Computed values

We ran MACE-MPA-0 (machine-learned potential) on Cr3 Hf5 N4 Zn4 (space group Cm, monoclinic) (remark: doubtful: the cells may differ in a second way, such as a distortion that only some of them made, so their differences needn't come from the stated change) and found that its cell volume per atom is 14 A^3/atom.
When the As1 Ga1 Mg1(100) surface (space group C2, monoclinic) (11.1 Å film) is calculated with r2SCAN, the electron affinity (EA) is 4.2 eV.
When neutral Vac_Co (next to 8 Co and 4 Ru) in Co5 Ru3 (space group Cmm2, orthorhombic) (32-atom cell, Ru-rich) is calculated with r2SCAN, the energy of formation is 2.1 eV.
We ran HISS on the In3 N2 P1(100) surface (space group Imm2, orthorhombic) (7.4 Å film) and found that its E_vac − E_VBM is 5.9 eV.
We ran HSE06 on a neutral Cd vacancy (site 2 of 4) in Cd4SnS3Te2 (space group Cm) (30-atom cell, from the pure elements) (remark: doubtful: it includes the strain energy of another functional's geometry) and found that its energy of formation is 1.0 eV.
When neutral Vac_Ge (4-fold site) in Al1 Ge3 Ni4 Sr2 (space group P4̄m2, tetragonal) (30-atom cell, from the pure elements) is calculated with HSE06 (remark: doubtful: it includes the strain energy of another functional's geometry), the energy of formation is 2.5 eV.
We ran r2SCAN on Se substituting for Te (next to 2 Mg and 2 Zn) in MgZn3STe3 (space group Pm) (1 in 12) and found that its a-axis length is 7.303 Å, its lattice constant b is 4.227 Å, its c-axis length is 7.367 Å, its mean distance between the dopant and its 4 nearest neighbours is 2.517 Å and its volumetric strain based on volume per atom is -1.490 %.
We ran r2SCAN+rVV10 on Al1 Co4 Ni1 Pt4 (space group Cmmm, orthorhombic) and found that its net spin moment is 1.0 μ_B/atom.
When ordered Sr₀.₅Ca₀.₅CuP (space group P3̄m1, trigonal) is calculated with PET-MAD-S 1.6 (machine-learned potential), the frequency of the lowest Γ-point optical mode (negative values denote imaginary frequencies) is 97.03 1/cm.
We ran LDA on Zn_Cu in Cu1 P1 Se1 (space group Pnma, orthorhombic) (1 in 8) and found that its near-Fermi-level density of states (DOS, window half-width ≈ 0.4 eV) is 0.202 states/eV per atom.
We ran PBEsol on the La1 Si3 Sr1(100) surface (space group Cmcm, orthorhombic) (9.0 Å film) (remark: doubtful) and found that its near-Fermi-level density of states (DOS, window half-width ≈ 0.2 eV) is 0.771 states/eV per atom.
When a (101̄0) slab of Fe3 Sn1 (about 9 Å thick) is calculated with HSE06, the near-Fermi-level density of states (DOS, window half-width ≈ 0.2 eV) is 0.266 states/eV per atom, the spin polarization near the Fermi level is -27.88 % and the maximum site-projected spin moment is 3.044 Bohr magnetons.
When Ag1 In1 Zr2 (space group P4/mmm, tetragonal) is calculated with PBEsol, the cell volume per atom is 20 A^3/atom.
When Ta_Zr in Fe3 V1 Zr2 (space group R3̄m, rhombohedral) (1 in 8) is calculated with MS-B86bl (remark: doubtful), the near-Fermi-level density of states (DOS, window half-width ≈ 0.4 eV) is 0.950 states/eV per atom, the spin polarization near the Fermi level is 0.17 %, the net spin magnetic moment per cell is 13.54 Bohr magnetons and the maximum site-projected spin moment is 1.972 Bohr magnetons.
We ran HSE06 on MnCO3 (space group P2/c) (remark: not the ground state) and found that its calculated E_gap is 4.9 eV.
We ran PET-OMat-S+D3(BJ) (machine-learned potential) on Sr substituting for Mg (2-fold site) in MgB7 (space group C2/m) (1 in 8) and found that its energy of substitution is -0.9 eV.
When Y_Sc in C15 ScAl₂ (space group Fd3̄m, cubic) (1 in 8) is calculated with SevenNet-0 (machine-learned potential), the energy of substitution is -0.1 eV.
We ran HSE06 on the Co1 Ga1 Pt1 Ti1(100) surface (space group I4̄m2, tetragonal) (9.6 Å film) and found that its near-Fermi-level density of states (DOS, window half-width ≈ 0.2 eV) is 0.451 states/eV per atom.
When Ga_Hg in Hg1 In4 Se1 Te2 (space group P2/m, monoclinic) (1 in 4) is calculated with N12, the energy of substitution is 0.1 eV.
We ran MS-PBEl on Ru_Ir (site 2 of 3) in Cr1 Ir5 (space group P4/mmm, tetragonal) (1 in 45) and found that its near-Fermi-level density of states (DOS, window half-width ≈ 0.4 eV) is 0.908 states/eV per atom.
When a (11-20) film of YIr2O6 (about 10 Å thick (on the ordered crystal's own axes), with N for the outermost O) is calculated with r2SCAN, the electron work function is 5.9 eV.
We ran SCAN+rVV10 on neutral Te_S (site 3 of 7) in ordered TaWS₃.₅Te₀.₅ (space group P3m1, trigonal) (36-atom cell) and found that its near-Fermi-level density of states (DOS, window half-width ≈ 0.4 eV) is 0.435 states/eV per atom.
When an atomically thin sheet of ordered ZrSe₀.₅Te₁.₅ (space group P3̄m1, trigonal) (3 layers) is calculated with LDA, the electron work function is 5.2 eV.
We ran r2SCAN+D3(BJ)-ATM on Y3Cu2Al (space group P4/mmm) and found that its near-Fermi-level density of states (DOS, window half-width ≈ 0.2 eV) is 0.565 states/eV per atom.
We ran r2SCAN+SOC on Al_Ge (4-fold site) in Co4 Ga1 Ge3 Y2 (space group C222, orthorhombic) (1 in 9) and found that its near-Fermi-level density of states (DOS, window half-width ≈ 0.4 eV) is 0.731 states/eV per atom.
We ran SOGGA on a neutral N interstitial in BaPtAuAs2 (space group P4/nmm) (30-atom cell) and found that its near-Fermi-level density of states (DOS, window half-width ≈ 0.4 eV) is 0.344 states/eV per atom.
We ran optPBE-vdW on a neutral Y vacancy (next to 3 Pt and 3 Se) in Y8Pt3PSe4 (space group R-3m) (32-atom cell, from the pure elements) (remark: doubtful: it includes the strain energy of another functional's geometry) and found that its energy of formation is 2.0 eV.
We ran HSE06 on the Ge2 Si2 Y3(001) surface (space group C2/m, monoclinic) (13.4 Å film) and found that its electron work function is 2.9 eV.
We ran r2SCAN on Mg4 Sc1 Se5 (space group I4/mmm, tetragonal) and found that its a-axis length is 3.858 Å, its c-axis length is 27.63 Å, its crystal density is 4.338 g cm⁻³, its mean nearest-neighbour distance is 2.728 Å and its minimum interatomic distance is 2.728 Å.
We ran r2SCAN+rVV10 on Al2 La1 Ni1 Rh1 (space group P4/nmm, tetragonal) and found that its cell volume per atom is 18 A^3/atom.
When Ag3 Co1 Zr4 (space group P4/mmm, tetragonal) is calculated with r2SCAN, the a-axis length is 3.080 Å, the c-axis length is 15.99 Å, the crystal density is 8.177 g cm⁻³, the mean nearest-neighbour distance is 2.916 Å and the average nearest-neighbor distance around Zr (CN = 12) is 3.000 Å.
When Li_Mn in As1 Cs1 Mn1 (space group P4/nmm, tetragonal) (1 in 8) is calculated with PBEsol (remark: doubtful: the cell's symmetry or starting geometry may have kept it from a lower structure), the near-Fermi-level density of states (DOS, window half-width ≈ 0.4 eV) is 0.534 states/eV per atom, the spin polarization near the Fermi level is 19.86 % and the net spin magnetic moment per cell is 3.934 Bohr magnetons.